a-Ga-Zn-O (cation ratio Ga:Zn = 1:5), Zn atom (bonded to 5 O; 2.27 Å from the defect) at interstitial H (charge -1; as a hydroxyl; nearest metals Zn at 2.3 Å, Zn at 2.3 Å, Zn at 2.4 Å, Zn at 2.4 Å and Zn at 2.5 Å)
functional: r²SCAN
remark: such values missed their lab check; a learned potential made the glass; it may ionize in a larger cell; metals trap two of the electrons, and in HSE06 such forms are almost never as stable as charge +1; includes a lasting rearrangement of the glass
quadrupole coupling C_Q of ⁶⁷Zn: 16.6 MHz
field-gradient asymmetry η: 0.20

reduced-density amorphous InGaZnO4 (ρ = 5.24 g cm⁻³), Zn atom (with a share of the trapped electrons; neighbours O at 1.95, 2.00 and 2.27 Å; nearest metal Ga at 2.35 Å; 2.57 Å from the defect) at interstitial H (charge -1; as a hydroxyl; nearest metals Zn at 2.6 Å, In at 2.7 Å, Ga at 3.4 Å, Ga at 3.5 Å and Zn at 3.6 Å)
functional: r²SCAN
remark: such values missed their lab check; a learned potential made the glass; metals trap two of the electrons, and in HSE06 such forms are almost never as stable as charge +1; includes a lasting rearrangement of the glass
quadrupole coupling C_Q of ⁶⁷Zn: -29.3 MHz
field-gradient asymmetry η: 0.89

amorphous In-Ga-Zn-O (In:Ga:Zn = 1:4:1), Zn atom (bonded to 4 O; 3.10 Å from the defect) at an O vacancy holding one H (charge +1; as H on metal; the missing O was bonded to 1 In, 1 Ga and 1 Zn; nearest metals Ga at 2.1 Å, Zn at 2.1 Å, In at 2.7 Å, Ga at 2.7 Å and Zn at 3.1 Å)
functional: LAK on r²SCAN geometries
remark: such values missed their lab check; a learned potential made the glass
quadrupole coupling C_Q of ⁶⁷Zn: -11.3 MHz

a-In-Zn-O (cation ratio In:Zn = 2:1), Zn atom (bonded to 4 O at 1.91 to 1.96 Å), quenched sample no. 5, free of defects
functional: HSE06 on r²SCAN geometries
remark: such values missed their lab check; a learned potential made the glass
quadrupole coupling C_Q of ⁶⁷Zn: 15.3 MHz

amorphous In-Ga-Zn-O (In:Ga:Zn = 2:1:3), Zn atom (bonded to 4 O; 3.08 Å from the defect) at an O vacancy holding one H (charge -1; as H on metal; the missing O was bonded to 2 In and 2 Zn; nearest metals Zn at 1.5 Å, In at 1.7 Å, Zn at 2.1 Å, In at 2.5 Å and In at 3.5 Å)
functional: HSE06 on r²SCAN geometries
remark: such values missed their lab check; a learned potential made the glass; it may ionize in a larger cell; metals trap two of the electrons, and in HSE06 such forms are almost never as stable as charge +1
quadrupole coupling C_Q of ⁶⁷Zn: -22.3 MHz

a-In-Zn-O (cation ratio In:Zn = 1:5), Zn atom (bonded to 3 O and 1 H; to 3 O without the defect; 1.70 Å from the defect) at an O vacancy with one H 2.2 Å away (charge -1; as H on metal; the missing O was bonded to 4 Zn; the metals nearest to the vacant site are Zn at 1.6 Å, Zn at 1.6 Å, Zn at 1.9 Å, Zn at 2.3 Å and Zn at 3.4 Å)
functional: r²SCAN
remark: such values missed their lab check; a learned potential made the glass; it may ionize in a larger cell; metals trap two of the electrons, and in HSE06 such forms are almost never as stable as charge +1
quadrupole coupling C_Q of ⁶⁷Zn: 33.5 MHz
field-gradient asymmetry η: 0.36

a-Ga-Zn-O (cation ratio Ga:Zn = 2:1), Zn atom (bonded to 4 O; 2.96 Å from the defect) at interstitial H (charge -1; as H on metal; nearest metals Ga at 1.6 Å, Ga at 2.7 Å, Zn at 2.8 Å, Zn at 3.0 Å and Ga at 3.0 Å)
functional: HSE06 on r²SCAN geometries
remark: such values missed their lab check; a learned potential made the glass; usually not the lowest form at this charge; includes a lasting rearrangement of the glass
quadrupole coupling C_Q of ⁶⁷Zn: 27.5 MHz

amorphous In-Ga-Zn-O (In:Ga:Zn = 5:1:3), Zn atom (neighbours O at 1.90, 1.97 and 1.99 Å; H at 1.66 Å; nearest metal Zn at 2.63 Å; 1.66 Å from the defect) at an O vacancy holding one H (charge +1; as H on metal; the missing O was bonded to 2 In and 2 Zn; nearest metals Zn at 1.8 Å, In at 2.2 Å, In at 2.2 Å, Zn at 2.9 Å and Zn at 3.5 Å)
functional: HSE06 on r²SCAN geometries
remark: such values missed their lab check; a learned potential made the glass
quadrupole coupling C_Q of ⁶⁷Zn: -17.2 MHz
field-gradient asymmetry η: 0.24

amorphous In-Zn oxide (In:Zn = 1:3), Zn atom (bonded to 3 O; to 4 O without the defect; 2.35 Å from the defect) at an O vacancy (charge +2; the missing O was bonded to 1 In and 3 Zn; nearest metals Zn at 2.3 Å, Zn at 2.3 Å, Zn at 2.5 Å, In at 2.5 Å and Zn at 3.1 Å)
functional: r²SCAN
remark: such values missed their lab check; a learned potential made the glass; includes a lasting rearrangement of the glass
quadrupole coupling C_Q of ⁶⁷Zn: 49.8 MHz
field-gradient asymmetry η: 0.17

a-Ga-Zn-O (cation ratio Ga:Zn = 1:1), Zn atom (bonded to 4 O; 3.43 Å from the defect) at interstitial H (charge -1; as H on metal; nearest metals Ga at 1.6 Å, Ga at 2.5 Å, Zn at 2.7 Å, Ga at 2.8 Å and Zn at 3.0 Å)
functional: LAK on r²SCAN geometries
remark: such values missed their lab check; a learned potential made the glass; usually not the lowest form at this charge; includes a lasting rearrangement of the glass
quadrupole coupling C_Q of ⁶⁷Zn: 22.4 MHz

a-In-Zn-O (cation ratio In:Zn = 1:1), Zn atom (bonded to 4 O; 2.88 Å from the defect) at an O vacancy (charge +2; the missing O was bonded to 2 In and 2 Zn; nearest metals In at 2.2 Å, Zn at 2.3 Å, Zn at 2.5 Å, In at 2.7 Å and Zn at 2.9 Å)
functional: LAK on r²SCAN geometries
remark: such values missed their lab check; a learned potential made the glass; includes a lasting rearrangement of the glass
quadrupole coupling C_Q of ⁶⁷Zn: 21.3 MHz

amorphous In-Ga-Zn oxide (In:Ga:Zn = 1:1:2), Zn atom (bonded to 4 O; 3.77 Å from the defect) at an O vacancy with one H 3.7 Å away (charge -1; as H on metal; the missing O was bonded to 2 Ga and 1 Zn; the metals nearest to the vacant site are Zn at 1.4 Å, In at 1.9 Å, Zn at 2.3 Å, Ga at 3.0 Å and Zn at 3.3 Å)
functional: LAK on r²SCAN geometries
remark: such values missed their lab check; a learned potential made the glass; metals trap two of the electrons, and in HSE06 such forms are almost never as stable as charge +1
quadrupole coupling C_Q of ⁶⁷Zn: 25.3 MHz

amorphous In-Ga-Zn-O (In:Ga:Zn = 3:2:1), Zn atom (bonded to 5 O; 3.85 Å from the defect) at interstitial H (charge -1; as H on metal; nearest metals Zn at 1.6 Å, In at 1.9 Å, In at 2.8 Å, Ga at 3.1 Å and In at 3.4 Å)
functional: r²SCAN
remark: such values missed their lab check; a learned potential made the glass; usually not the lowest form at this charge; includes a lasting rearrangement of the glass
quadrupole coupling C_Q of ⁶⁷Zn: -11.5 MHz
field-gradient asymmetry η: 0.17

amorphous In-Ga-Zn-O (In:Ga:Zn = 1:1:4), Zn atom (bonded to 4 O; 3.60 Å from the defect) at an O vacancy holding two H (charge +2; as one H on metal and a hydroxyl; the missing O was bonded to 1 In, 1 Ga and 2 Zn; nearest metals Ga at 1.9 Å, Zn at 2.0 Å, In at 2.6 Å, Ga at 3.3 Å and Zn at 3.5 Å)
functional: r²SCAN
remark: such values missed their lab check; a learned potential made the glass; the structure isn't a minimum in HSE06
quadrupole coupling C_Q of ⁶⁷Zn: -28.5 MHz
field-gradient asymmetry η: 0.36

a-In-Zn-O (cation ratio In:Zn = 1:2), Zn atom (bonded to 4 O; 3.00 Å from the defect) at interstitial H (charge -1; as H on metal; nearest metals Zn at 1.6 Å, Zn at 1.9 Å, In at 2.2 Å, Zn at 3.0 Å and In at 3.4 Å)
functional: r²SCAN
remark: such values missed their lab check; a learned potential made the glass; usually not the lowest form at this charge
quadrupole coupling C_Q of ⁶⁷Zn: 43.9 MHz
field-gradient asymmetry η: 0.45

amorphous In-Ga-Zn-O (In:Ga:Zn = 2:3:1), Zn atom (bonded to 5 O at 2.02 to 2.17 Å), quenched sample no. 5, free of defects
functional: r²SCAN
remark: such values missed their lab check; a learned potential made the glass
quadrupole coupling C_Q of ⁶⁷Zn: -8.9 MHz
field-gradient asymmetry η: 0.73